DFT results

* As2SO6 [P21212], F on O's site, site 4c at 0.09 0.24 0.87: hybrid DFT (HSE06) (remark: further charges may be stable) transition level above valence band (+1/0) 3.11 eV, transition level below conduction band (+1/0) 2.68 eV, transition level above valence band (0/-1) 3.14 eV, transition level below conduction band (0/-1) 2.66 eV
* potassium triniobate [Cmcm], W replacing Nb, 8f site, fractional coordinates 0, 0.37, 0.06: hybrid DFT (HSE06) (remark: further charges may be stable) transition level above valence band (+1/0) 3.59 eV, transition level below conduction band (+1/0) 0.53 eV
* orthorhombic BiSbSe3 [Pnma], antisite Sb on the Bi sublattice: r2SCAN+rVV10 with HSE06 band edges (remark: further charges may be stable) transition level above valence band (+2/0) 0.23 eV, transition level below conduction band (+2/0) 1.10 eV
* Cu2BeSnSe4 [I-4], Cu on Sn's site: hybrid DFT (HSE06) (remark: further charges may be stable) transition level above valence band (0/-1) 0.32 eV, transition level below conduction band (0/-1) 0.88 eV, transition level above valence band (-1/-2) 0.81 eV, transition level below conduction band (-1/-2) 0.39 eV
* beta-La2WO6 [P212121], Zr replacing La, Wyckoff site 4a, x = 0.07, y = 0.08, z = 0.92: r2SCAN with HSE06 band edges (remark: further charges may be stable) transition level above valence band (+2/+1) 1.05 eV, transition level below conduction band (+2/+1) 3.69 eV, transition level above valence band (+1/0) 3.75 eV, transition level below conduction band (+1/0) 1.00 eV
* Mg2CdZnS4 [I-42m], N replacing S: DD-RSH-CAM (remark: further charges may be stable) transition level above valence band (+3/+2) 0.08 eV, transition level below conduction band (+3/+2) 4.23 eV, transition level above valence band (+2/+1) 0.95 eV, transition level below conduction band (+2/+1) 3.36 eV, transition level above valence band (+1/-1) 1.57 eV, transition level below conduction band (+1/-1) 2.74 eV
* wurtzite ZnO [P63mc], Cu on Zn's site next to Ga on Zn's site: hybrid DFT (HSE06) transition level above valence band (+1/0) 2.29 eV, transition level below conduction band (+1/0) 0.24 eV
* β-monocalcium silicate [P-1], O vacancy, 2i Wyckoff site with reduced coordinates (0.24, 0.63, 0.52): hybrid DFT (HSE06) transition level above valence band (+2/0) 3.23 eV, transition level below conduction band (+2/0) 3.43 eV, transition level above valence band (0/-1) 6.60 eV, transition level below conduction band (0/-1) 0.07 eV
* Cu3SbSe3 [Pnma], Sb on Se's site, site 4c at 0.01 0.25 0.36: r2SCAN with HSE06 band edges transition level above valence band (0/-1) 0.10 eV, transition level below conduction band (0/-1) 1.21 eV
* Sr3CaO4 [Cmmm], Ca vacancy: hybrid DFT (HSE06) transition level above valence band (-1/-2) 0.95 eV, transition level below conduction band (-1/-2) 3.86 eV
* 3C-SiC [F-43m], Si on C's site: r2SCAN with HSE06 band edges transition level above valence band (+1/0) 0.58 eV, transition level below conduction band (+1/0) 1.65 eV
* Hg2(AsO4)F [C2/c], As vacancy: hybrid DFT (HSE06) transition level above valence band (+2/+1) 1.39 eV, transition level below conduction band (+2/+1) 0.81 eV, transition level above valence band (+1/0) 1.64 eV, transition level below conduction band (+1/0) 0.57 eV, transition level above valence band (0/-1) 1.97 eV, transition level below conduction band (0/-1) 0.24 eV